DFT results

Within GGA-PBE, Sc₂AgGeN₄ [P6̄m2] (sheared by +1.5% between the [0001] and [112̄0] axes) (remark: doubtful) is found to have a near-Fermi-level density of states (DOS, window half-width ≈ 0.2 eV) of 0.218 states/eV per atom.